crystal & system & theory & remark & result \\
\hline
initially bare cubic TaN(100), after replacing 1.3 N per nm² by 3 F each & 0.77 nm² cell & r2SCAN+rVV10 & r2SCAN+rVV10's magnetism here may be an artefact; the starting surface has a lower form & work function 4.48 eV; Φ(modified) − Φ(unmodified) 1.35 eV \\
SiH-covered Ni/Si-terminated NiSi(111) & supercell area of 1.16 nm² & rev-vdW-DF2 & - & Φ(θ = 0.9 nm⁻²) 4.88 eV; average net Bader charge on each adsorbate at 0.9 nm^-2 0.06 e; Φ(θ = 2.6 nm⁻²) 4.74 eV; average net Bader charge on each adsorbate at 2.6 nm^-2 0.07 e; Φ(θ = 7.8 nm⁻²) 4.50 eV; average net Bader charge on each adsorbate at 7.8 nm^-2 0.06 e \\